Calculations on an O atom (in C4H10O3P; bonded to P; accepting an H bond from O) of reacted BuPO3H2 (split into C4H10O3P (on Si) and H (on O)) on dehydrated a-SiO2 surface carrying free OH groups (1.4 per nm²) alongside strained, exposed Si atoms (0.69 nm⁻² coverage) with r2SCAN ΔSCF on r2SCAN+rVV10 geometries (remark: its lab check passed, but had no case like this; one small patch, and a learned potential made the glass; the surface is metastable, as it has a lower form; other products may be lower) yield a core-level O 1s binding energy (from the vacuum level of the adsorbate-free surface, calibrated to one measured line) of 537.14 eV, a core-level O 1s binding-energy shift (relative to the substrate's own line) of -1.03 eV, an initial-state part of the O 1s shift (relative to the substrate's own line) of -0.94 eV and a final-state (screening) part of the O 1s shift (relative to the substrate's own line) of -0.09 eV.
Calculations on a surface O atom (bonded to 3 Al; 2.4 Å below the adsorbate-free surface's top heavy atom) beside reacted AlMe3 (split into C2H6Al (on F) and CH3 (on Al)) on amorphous Al2O3 with 7.2 F per nm² (coverage 0.90 per nm²) with PBEsol ΔSCF on r2SCAN+rVV10 geometries (remark: its lab check passed, but had no case like this; one small patch, and a learned potential made the glass; the surface is metastable, as it has a lower form; other products may be lower) yield a core-level O 1s binding energy (from the vacuum level of the adsorbate-free surface, calibrated to one measured line) of 537.80 eV and a core-level O 1s binding-energy shift (relative to the substrate's own line) of 0.06 eV.
Calculations on a surface O atom (bonded to Ga and In, and to Zn of the adsorbate; 0.1 Å below the adsorbate-free surface's top heavy atom) beside intact adsorbed ZnCl2 on bare amorphous InGaZnO4 substrate (0.86 nm⁻² coverage) with PBEsol ΔSCF on r2SCAN+rVV10 geometries (remark: its lab check passed, but had no case like this; one small patch, and a learned potential made the glass) yield a core-level O 1s binding energy (from the vacuum level of the adsorbate-free surface, calibrated to one measured line) of 536.60 eV and a core-level O 1s binding-energy shift (relative to the substrate's own line) of 0.51 eV.
With PBEsol ΔSCF on r2SCAN+rVV10 geometries, we obtain for a surface O atom (bonded to 3 Ti, and to Zr of the adsorbate; 0.1 Å above the adsorbate-free surface's top heavy atom) beside intact adsorbed ZrCl4 on TiN(111) with a complete O monolayer at the would-be N positions and 1/3 ML of H bound to O (1.08 nm⁻² coverage) (remark: its lab check passed, but had no case like this; an idealized termination) a core-level O 1s binding energy (from the Fermi level, calibrated to one measured line) of 531.39 eV.
Calculations on an O atom (in OH; bonded to H, and to Si of the surface) of reacted H2O2 (split into O (on Si), OH (on Si) and H2O (with OH from the slab, with no bond to the surface)) on Si0.5Ge0.5(100), with OH on each dimer's Si and H on its Ge, on alternate sides of the row (coverage 0.82 per nm²) with HSE06 ΔSCF on r2SCAN+rVV10 geometries (remark: one random arrangement of the alloy; other products may be lower) yield a core-level O 1s binding energy (from the vacuum level of the adsorbate-free surface, calibrated to one measured line) of 536.58 eV.
Calculations on an O atom (in a molecule with no bond to the surface; bonded to H and C; donating an H bond to N) of intact adsorbed acetic acid on NH2/NH-terminated β-Si3N4(0001) with 6.0 NH2 nm⁻² and 6.0 NH nm⁻² (0.67 nm⁻² coverage) with PBEsol ΔSCF on r2SCAN+rVV10 geometries (remark: its lab check passed, but had no case like this) yield a core-level O 1s binding energy (from the vacuum level of the adsorbate-free surface, calibrated to one measured line) of 536.76 eV.
With RPBE ΔSCF on r2SCAN+rVV10 geometries, we obtain for an O atom (bonded to H and C, and to Mo of the surface) of intact adsorbed acetic acid on clean Mo(110) (0.89 nm⁻² coverage) a core-level O 1s binding energy (from the Fermi level, calibrated to one measured line) of 533.50 eV.
Calculations on a surface O atom (bonded to 5 La; 3.2 Å below the surface's top heavy atom; one of 4 alike) of hydroxylated (0001) slab of hexagonal La2O3 (OH coverage: 10.0 nm⁻²) with r2SCAN ΔSCF on r2SCAN+rVV10 geometries (remark: its lab check passed, but had no case like this; one of several forms of this termination; the surface is metastable, as it has a lower form; a little less sure, as it converged slowly) yield a core-level O 1s binding energy (from the vacuum level, calibrated to one measured line) of 531.90 eV.
With RPBE ΔSCF on r2SCAN+rVV10 geometries, we obtain for a surface O atom (bonded to H, and to P of the adsorbate; 1.8 Å above the adsorbate-free surface's top heavy atom) beside reacted PH3 (split into HP (on Ir and O), OH (with O from the slab, with no bond to the surface) and H (on Ir)) on (2×2) phase of fcc-site O on Ir(111) at 1/4 ML coverage (0.98 nm⁻² coverage) (remark: its lab check passed, but had no case like this; other products may be lower) a core-level O 1s binding energy (from the Fermi level, calibrated to one measured line) of 531.96 eV.
Calculations on an O atom (in C8H10O2Ru; bonded to C; one of 2 alike) of the adsorbed product of the step Ru(dmbd)(CO)3 → Ru(dmbd)(CO)2* + CO* (dmbd = 2,3-dimethylbutadiene) on clean Pt(111) (0.94 nm⁻² coverage) with RPBE ΔSCF on r2SCAN+rVV10 geometries (remark: its lab check passed, but had no case like this; the program warned about the relaxation's electronic state; the product may have lower forms) yield a core-level O 1s binding energy (from the Fermi level, calibrated to one measured line) of 531.03 eV.
With PBEsol ΔSCF on r2SCAN+rVV10 geometries, we obtain for an O atom (bonded to 2 Si of the surface; one of 2 alike) of reacted O2 (split into 2 × O (on Si)) on pristine NiSi(010) in the Pnma setting with b as the smallest lattice parameter (0.89 nm⁻² coverage) (remark: its lab check passed, but had no case like this; the thin slab distorts; the surface is metastable, as it has a lower form; other products may be lower) a core-level O 1s binding energy (from the Fermi level, calibrated to one measured line) of 530.55 eV.
Calculations on an O atom (in C2F3O2; bonded to C, and to Hf of the surface; one of 2 alike) of reacted CF3COOH (split into C2F3O2 (on Hf) and H (on O)) on amorphous HfO2 bearing 6.7 OH groups per square nanometer (0.84 nm⁻² coverage) with r2SCAN ΔSCF on r2SCAN+rVV10 geometries (remark: its lab check passed, but had no case like this; one small patch, and a learned potential made the glass; other products may be lower) yield a core-level O 1s binding energy (from the vacuum level of the adsorbate-free surface, calibrated to one measured line) of 536.85 eV, a core-level O 1s binding-energy shift (relative to the substrate's own line) of 2.51 eV, an initial-state part of the O 1s shift (relative to the substrate's own line) of 1.34 eV and a final-state (screening) part of the O 1s shift (relative to the substrate's own line) of 1.17 eV.
With PBEsol ΔSCF on r2SCAN geometries, we obtain for an O atom (bonded to 3 Hf at 2.09 to 2.27 Å and 1 W at 2.15 Å; 2.1 Å into the monoclinic HfO2(010) from the electrode's outer plane) in a stack of monoclinic HfO2(010) between W(110) electrodes (remark: atoms' shifts narrowly missed their lab check; one small model of the interface; the oxide's binding energies are probably too high) a core-level O 1s binding energy (from the Fermi level, calibrated to one measured line) of 531.45 eV.
With HSE06 ΔSCF on r2SCAN+rVV10 geometries, we obtain for a surface O atom (bonded to 4 Zn; 1.0 Å below the surface's top heavy atom; one of 8 alike) of unfunctionalized (10-10) face of ZnO in the wurtzite structure a core-level O 1s binding energy (from the vacuum level, calibrated to one measured line) of 535.76 eV and a core-level O 1s binding-energy shift (relative to the substrate's own line) of 0.39 eV.
Calculations on an O atom (bonded to C and Ti, and to Al of the surface; one of 3 alike) of intact adsorbed Ti(OMe)4 on clean NiAl(110) (1.08 nm⁻² coverage) with PBEsol ΔSCF on r2SCAN+rVV10 geometries (remark: its lab check passed, but had no case like this) yield a core-level O 1s binding energy (from the Fermi level, calibrated to one measured line) of 531.92 eV.
With PBEsol ΔSCF on r2SCAN+rVV10 geometries, we obtain for an O atom (in CO; bonded to C, and to 3 Ta of the surface) of the adsorbed product of the step Ru(dmbd)(CO)3 → Ru(dmbd)(CO)2* + CO* (dmbd = 2,3-dimethylbutadiene) on clean Ta(110) (0.81 nm⁻² coverage) (remark: its lab check passed, but had no case like this; the product may have lower forms) a core-level O 1s binding energy (from the Fermi level, calibrated to one measured line) of 532.47 eV.
Calculations on a surface O atom (bonded to 2 Zr, and to C of the adsorbate; level with the adsorbate-free surface's top heavy atom) beside intact adsorbed acetylacetone (enol) on clean m-ZrO2(-111) (0.75 nm⁻² coverage) with HSE06 ΔSCF on r2SCAN+rVV10 geometries (remark: its lab check passed, but had no case like this; at best metastable, as a reacted form is lower) yield a core-level O 1s binding energy (from the vacuum level of the adsorbate-free surface, calibrated to one measured line) of 536.12 eV and a core-level O 1s binding-energy shift (relative to the substrate's own line) of 0.94 eV.
With r2SCAN ΔSCF on r2SCAN+rVV10 geometries, we obtain for an O atom (in OH; bonded to H, and to 2 Ru of the surface) of the adsorbed product of the step H2O → OH* + H* (H2O dissociates at a bond to H) on O(2×2)/Ru(0001) surface with hcp-site O at 1/4 ML coverage (0.99 nm⁻² coverage) (remark: the product may have lower forms) a core-level O 1s binding energy (from the Fermi level, calibrated to one measured line) of 530.77 eV.
Calculations on a surface O atom (bonded to H and 3 Mg, and to Mg of the adsorbate; donating an H bond to O; 0.3 Å above the adsorbate-free surface's top heavy atom) beside the adsorbed product of the step O-H* + O-Mg(C5H5)* → (O)2Mg* + CpH (earlier: MgCp2 binds at O-H and loses Cp as CpH) on hydroxylated MgO(111) (13.1 bridging OH/nm²) (1.09 nm⁻² coverage) with HSE06 ΔSCF on r2SCAN+rVV10 geometries (remark: its lab check passed, but had no case like this; the product may have lower forms) yield a core-level O 1s binding energy (from the vacuum level of the adsorbate-free surface, calibrated to one measured line) of 534.82 eV and a core-level O 1s binding-energy shift (relative to the substrate's own line) of 2.74 eV.
With r2SCAN ΔSCF on HSE06 geometries, we obtain for the mean line of the regular O atoms inside the amorphous SiO2 on the channel's lower face in a stack of ZrO2/SiO2 gate stack on Si(001) (remark: one small model of the interface; includes this model's interface dipole) a core-level O 1s binding energy (from the valence band maximum of Si, calibrated to one measured line) of 532.29 eV.
With PBEsol ΔSCF on r2SCAN+rVV10 geometries, we obtain for bare r-TiO2(110) (rutile phase) a core-level O 1s binding energy (interior line, about 4 Å deep, from the vacuum level, calibrated to one measured line) of 536.12 eV.
With HSE06 ΔSCF on r2SCAN+rVV10 geometries, we obtain for a surface O atom (bonded to 3 Sn, and to Mo of the adsorbate; 1.5 Å below the adsorbate-free surface's top heavy atom) beside the adsorbed product of the step MoO2Cl2 → MoO2Cl* + Cl* on bare r-SnO2(110) (rutile phase) (0.78 nm⁻² coverage) (remark: its lab check passed, but had no case like this; the product may have lower forms) a core-level O 1s binding energy (from the vacuum level of the adsorbate-free surface, calibrated to one measured line) of 537.27 eV and a core-level O 1s binding-energy shift (relative to the substrate's own line) of 0.26 eV.
Calculations on an O atom (bonded to 3 Hf at 2.13 to 2.25 Å and 1 Ti at 2.31 Å; 2.4 Å into the amorphous HfO2 from the electrode's outer plane) in a stack of amorphous HfO2 between Ti3AlC(001) electrodes with LAK ΔSCF on r2SCAN geometries (remark: atoms' shifts narrowly missed their lab check; one small model of the interface; the stack's own moments are left out; the oxide's binding energies are probably too high) yield a core-level O 1s binding energy (from the Fermi level, calibrated to one measured line) of 531.29 eV.
With r2SCAN ΔSCF, we obtain for an O atom (bonded to 2 Si at 1.64 to 1.66 Å with an angle of 134°; 5.3 Å into the amorphous SiO2 from the electrode's outer plane) in a stack of TaN(001)/a-SiO2/TaN(001) stack with 4.0 extra O atoms per nm² (remark: atoms' shifts narrowly missed their lab check; one small model of the interface; the oxide's binding energies are probably too high) a core-level O 1s binding energy (from the Fermi level, calibrated to one measured line) of 532.47 eV.